First-principles data

An O atom (bonded to 4 In; 3.26 Å from the defect) at an O vacancy with one H 2.9 Å away (charge -1; as H on metal; the missing O was bonded to 2 In, 1 Ga and 1 Zn; the metals nearest to the vacant site are Ga at 1.4 Å, In at 2.0 Å, In at 2.2 Å, Zn at 2.4 Å and Ga at 3.2 Å) in amorphous In-Ga-Zn oxide (In:Ga:Zn = 3:1:1) was studied in r2SCAN (remark: not checked against measurements; a learned potential made the glass; the structure isn't a minimum in HSE06; it may ionize in a larger cell; metals trap two of the electrons, and in HSE06 such forms are almost never as stable as charge +1; without the cell's charged background, about 0.2 eV higher per unit of positive charge; with the core hole its sign may differ), where its initial-state O 1s binding-energy shift (relative to its element's mean in the defect-free film) equals 0.42 eV and its initial-state O 1s binding-energy shift (relative to the same atom without the defect) equals 0.02 eV.
Within r2SCAN-D4/SMD//B3LYP-D4, the aqueous cleavage of the Si-O bond of Si-OH at a corner of the cube Si8O12, whose other corners bear H (a cluster model of SiO2) by OH⁻ (3 additional explicit water molecules, 1 M etchant, associative mechanism) (remark: this method missed its lab check) is found to have a Gibbs energy barrier at 25 °C (largest rise from the reactants or any minimum reached first) of 64.6 kJ/mol and a log10 of the Eyring rate per bond in s⁻¹ (25 °C, 1 mol/L of etchant) of 1.5.
An H atom (neighbours Ga at 1.59 Å (which has 3 O), In at 2.40 Å (5 O); nearest O at 2.50 and 2.75 Å) at an O vacancy holding one H (charge +1; as H on metal; the missing O was bonded to 2 In and 1 Ga; nearest metals Ga at 1.7 Å, In at 2.4 Å, In at 2.6 Å, In at 3.3 Å and In at 3.6 Å) in amorphous indium gallium zinc oxide with an atomic ratio of In:Ga:Zn = 4:1:1 was studied in HSE06 on r2SCAN geometries (remark: such values missed their lab check, which had only other elements; a learned potential made the glass), where its quadrupole coupling C_Q of ²H equals 0.068 MHz and its field-gradient asymmetry η equals 0.16.
Within DD-PBE0 on HSE06 geometries, a sulfur substitutional on oxygen complexed with a boron substitutional on silicon in alpha-quartz SiO2 (P3_221) (charge 0, spin 1/2, about C1 symmetry, nucleus: S with 1 Si at 2.09 Å, part of the defect and with the most spin) (remark: the isotropic part lacks core polarization) is found to have an isotropic ³³S hyperfine coupling a of 15.5 MHz and an axial ³³S hyperfine coupling b (A∥ = a + 2b) of 84.4 MHz.
Within HSE06, Fe on Ga's site next to interstitial N in wurtzite GaN (P63mc) (charge +2, spin 2, about C1 symmetry, nucleus: Ga with 4 N at 1.94 to 1.97 Å, 3.26 Å from the atom with the most spin) (remark: may be spin-contaminated; the isotropic part lacks core polarization) is found to have an isotropic ⁶⁹Ga hyperfine coupling a of 6.64 MHz and an axial ⁶⁹Ga hyperfine coupling b (A∥ = a + 2b) of 1.45 MHz.
outward diffusion of S at the stepped Ru(10-15) surface (1.0 S atoms/nm², from its most stable site up to 2.15 Å deep to that on the surface) was studied in rev-vdW-DF2 (remark: not checked against measurements; a host atom moved far off its site; metastable, as a structure with a displaced host atom lies lower; the saddle leads to a state with a displaced host atom), where its overall barrier (without zero-point energy) equals 0.73 eV, its zero-point correction to the barrier equals -0.02 eV and its rate prefactor (300 °C) equals 5.7e+12 s⁻¹.
Within PBE0-D3(BJ)//ωB97X-D3(BJ), the gas-phase reaction of SnCl4 with HN(CH3)2 to form Sn(N(CH3)2)Cl3 by proton transfer and HCl elimination (remark: the same calculation in ωB97M-V missed its lab check on activation energies; the saddle lies below the separated products) is found to have an activation enthalpy at 298 K (from separated reactants, singlet path) of 26.4 kJ/mol.
A C atom (in C5H7O2; bonded to H and 2 C) of reacted acetylacetone (enol) (split into C5H7O2 (on Al) and H (on O)) on hydroxylated α-Al2O3(1-102) substrate with 4.1 × 10¹⁴ terminal and 4.1 × 10¹⁴ bridging OH groups per cm² (0.82 nm⁻² coverage) was studied in PBEsol ΔSCF on r2SCAN+rVV10 geometries (remark: other products may be lower), where its core-level C 1s binding energy (from the vacuum level of the adsorbate-free surface, calibrated to one measured line) equals 289.58 eV.